DFT results

When the gas-phase dissociative electron attachment e⁻ + SiF3(OSiMe3) → SiF2(OSiMe3) + F⁻ is calculated with r2SCAN-D4//ωB97X-D3(BJ) (remark: not checked against measurements), the E_th (thermochemical, 0 K) is 3.61 eV. We ran transition-state theory on optB88-vdW//r2SCAN+rVV10 on the reaction N-H* + RuCpEt(CO)2 → N-RuEt(CO)2* + CpH (RuCpEt(CO)2 = dicarbonyl(cyclopentadienyl)(ethyl)ruthenium) at a full inhibitor layer of acetylacetone (enol) (bound by Hacac + NH2* → C5H7O2* + NH3; 3.4 per nm²), less one molecule per cell, on amorphous Si3N4 surface with 4.3 NH2 nm⁻² and 4.3 NH nm⁻² (1.16 nm² supercell, gas pressure 10 Pa) (remark: not checked against measurements; an unconfirmed saddle; its edge-sharing tetrahedra may be unusually reactive; one patch of a glass that a learned potential made; the separated products may be too high; the slab has a lower form; with estimated vibrations) and found that its log₁₀ of the net reaction rate per surface site (s⁻¹) at 150 °C, side reactions ignored is -18.6, its log₁₀ of the net reaction rate per surface site (s⁻¹) at 250 °C, side reactions ignored is -15.4 and its log₁₀ of the net reaction rate per surface site (s⁻¹) at 350 °C, side reactions ignored is -13.2. When [NbOF(OH)2(H2O)2](aq) + HF(aq) = [NbOF2(OH)(H2O)2](aq) + H2O is calculated with ωB97M-V/SMD//B3LYP-D4 with 12 explicit outer waters plus a DLPNO-CCSD(T) correction found without them (remark: not checked against measurements, and ωB97M-V/SMD's mean absolute error on binding constants is 1.8 log units), the logarithm of the equilibrium constant (log_10 K) at 25 °C is 4.6. We ran HSE06 on interstitial Fe in ScAl7N8 (space group Cm) (an ordered alloy) and found that its nearest-neighbour Fe–N distance, charge state +3 is 1.92 angstrom, its nearest-neighbour Fe–N distance, charge state +2 is 1.99 angstrom, its nearest-neighbour Fe–N distance, charge state +1 is 2.04 angstrom, its nearest-neighbour Fe–N distance, charge state 0 is 1.86 angstrom and its nearest-neighbour Fe–N distance, charge state -1 is 1.89 angstrom. When the reaction aniline → NHPh* + H* (by N-H scission, opening one of the surface's Si-Ge bonds) on Si0.5Ge0.5(100)-(2×1):H (1 H per dimer atom) (1.22 nm² periodic slab model) is calculated with HSE06-D3(BJ)//r2SCAN+rVV10 (remark: r2SCAN+rVV10 missed its lab check on barriers; one random arrangement of the alloy), the barrier height measured from the adsorbed state is 0.90 eV and the transition-state energy relative to the separated reactants is 0.39 eV. When interstitial Pd in cubic Y2O3 (space group Ia-3) is calculated with HSE06 (remark: a lower state may be missing; this method missed its lab check on levels), the ZPL (h⁺ capture at q = 0) is 2.89 eV, the reorganization energy for hole capture by the q = 0 defect is 1.84 eV, the luminescence peak if a centre of charge 0 captures a hole radiatively is 1.06 eV and the FWHM at room temperature of the luminescence from hole capture by a centre of charge 0 is 0.78 eV. When the dissociation of gaseous Zr(OH)4 into Zr(OH)3 and OH is calculated with CCSD(T)//ωB97X-D3(BJ) (remark: not checked against measurements), the bond dissociation energy at 0 K is 5.42 eV. When the etch step (*NH)2(*O)Si(OH) + HF(g) → (*NH)(*O)SiF(OH) + *NH2 (HF breaking the Si-N back bond) on amorphous Si2N2O with NH2, OH and NH surface densities of 1.7, 3.4 and 3.4 nm⁻², respectively (Si site, starting coordination 2 O (1.62, 1.66 Å) + 2 N (1.70, 1.73 Å), rupture of the 1.73 Å bond, lateral cell area 1.18 nm²) is calculated with transition-state theory on RPBE//r2SCAN+rVV10 (remark: r2SCAN+rVV10 missed its lab check on barriers; a higher saddle may lie on the way; its edge-sharing tetrahedra may be unusually reactive; one patch of a glass that a learned potential made; one site of one small amorphous model; the surface is metastable, as it has a lower form), the log10 of the reaction rate per free site in s⁻¹ from the gas phase at 1 Torr and 250 °C is -3.4, the log10 of the reaction rate per free site in s⁻¹ from the gas phase at 1 Torr and 600 °C is -1.2, the log10 of the rate constant in s⁻¹ for reaction from the adsorbed state at 25 °C is -4.0, the log10 of the rate constant in s⁻¹ for reaction from the adsorbed state at 250 °C is 3.0 and the log10 of the rate constant in s⁻¹ for reaction from the adsorbed state at 600 °C is 6.7.